According to r2SCAN, Mg$_2$NiAu$_4$ (I4/mmm) has a ΔE$_f$ of -0.3 eV per atom.

According to r²SCAN+rVV10, C10H18I2O4Sn (C2/c) has an effective mass of holes in the c direction of 0.92 m_e.

According to r2SCAN, CaBiO$_3$ (P2$_1$/c) has an energy separation ΔE to the next valence band of 0.00 eV.

At the r²SCAN shifted to the HSE06 gap level, SrHfO$_3$ (strontium hafnium oxide) (P4/mbm) shows a n(0) of 1.95, a clamped-ion dielectric permittivity ε(∞) of 3.82, an optical constant n at 589 nm of 1.99, a birefringence in the long-wavelength limit of 0.010, an optical birefringence at 589 nm of 0.010 and a ν$_d$ of 44.

According to r²SCAN+rVV10, C$_{18}$H$_{12}$N$_2$NiO$_4$ (C2/m) has an electric field gradient V$_{zz}$ at Ni of -4.70 ×10²¹ V/m², an asymmetry parameter of the electric field gradient at Ni of 0.27, a Ni quadrupolar coupling constant C$_Q$ (absolute value) of 18.4 MHz and a maximum nickel nuclear quadrupole resonance (NQR) frequency of 9.32 MHz.

At the r2SCAN level, Nd$_3$RuO$_7$ (Amm2) shows an electron density-of-states effective mass of 3.4 m_e, a CB effective density of states at 300 K of 1.6e+20 per cm³, a separation between the lowest conduction band and the next one of the same spin of 0.01 eV, an effective mass of holes of 13 m_e, a density-of-states mass m$_d$* for holes of 9.5 m_e and an effective valence band density of states (300 K) of 7.3e+20 per cm³.

At the r²SCAN+U shifted to the HSE06 gap level, NiPdNpO$_6$ (P$\bar{3}$1c) shows a n$_o$(589 nm) of 3.04 and a refractive index at 589 nm for light polarized along c of 2.65.

According to r²SCAN with spin–orbit coupling, Hf$_2$(PO$_4$)$_2$(SO$_4$) (Cc) has a spin-orbit-induced spin splitting in the valence band of 1 meV and a spin splitting of the conduction band of 75 meV.